Calculated properties

Q: What does the study of doping limits (r²SCAN, against HSE06's band edges) give for rhombohedral TlBiTe2 (R-3m, No. 166)?
A: The n-type Fermi-level limit below E_C is -0.08 eV, the p-type doping limit above the VBM is -0.14 eV and the larger of the doping-limit offsets E_C − E_lim(n) and E_lim(p) − E_V is -0.08 eV.

Q: What does the study of doping limits (r²SCAN+rVV10, against HSE06's band edges) give for MgZn2Te2S (Imm2)?
A: The n-type Fermi-level limit below E_C is 0.42 eV and the p-type doping limit above the VBM is -0.44 eV.

Task: estimate the the study of doping limits (r²SCAN, against HSE06's band edges) result for Ba3H2As4O14 (C2/c).
Answer: n-type Fermi-level limit below E_C 2.07 eV and p-type doping limit above the VBM 1.87 eV

Task: estimate the the study of doping limits (r²SCAN, against HSE06's band edges) result for monoclinic AgZnGaS3 (Cm, No. 8).
Answer: n-type Fermi-level limit below E_C 0.53 eV, p-type doping limit above the VBM 0.07 eV and larger of the doping-limit offsets E_C − E_lim(n) and E_lim(p) − E_V 0.53 eV